1. Ra2EuBiO6 in C2/m: r2SCAN size of the spin moment per europium atom with spin-orbit interaction included 5.88 Bohr magnetons
2. Cu2ZnIrO6 in R3: r2SCAN size of the spin moment per iridium atom with spin-orbit interaction included 0.41 Bohr magnetons, net spin moment with SOC 0.60 μB per formula unit
3. Ca3CoIrO6 in R-3c: r2SCAN size of the spin moment per iridium atom with spin-orbit interaction included 0.26 Bohr magnetons
4. SrY2IrO6 in P21/c: r2SCAN size of the spin moment per iridium atom with spin-orbit interaction included 0.11 Bohr magnetons
5. Pb2IrF8 in C2/m: r2SCAN size of the spin moment per iridium atom with spin-orbit interaction included 0.03 Bohr magnetons, net spin moment with SOC 0.07 μB per formula unit
6. Li4GeIrO6 in C2: r2SCAN size of the spin moment per iridium atom with spin-orbit interaction included 0.19 Bohr magnetons
7. K4AmF10 in C2/m: r2SCAN size of the spin moment per americium atom with spin-orbit interaction included 3.58 Bohr magnetons
8. Rb2IrBrCl5 in I4mm: r2SCAN+rVV10 size of the spin moment per iridium atom with spin-orbit interaction included 0.16 Bohr magnetons, net spin moment with SOC 0.32 μB per formula unit
9. MnIrCl6 in C2: r2SCAN+U+rVV10 size of the spin moment per iridium atom with spin-orbit interaction included 0.23 Bohr magnetons
10. Li2IrF6 in P42/mnm: r2SCAN size of the spin moment per iridium atom with spin-orbit interaction included 0.14 Bohr magnetons, net spin moment with SOC 0.28 μB per formula unit
11. LiAg3Ir2O6 in C2/m: r2SCAN size of the spin moment per iridium atom with spin-orbit interaction included 0.35 Bohr magnetons, net spin moment with SOC 1.59 μB per formula unit
12. Li2AgIrF8 in Cmmm: r2SCAN size of the spin moment per iridium atom with spin-orbit interaction included 0.28 Bohr magnetons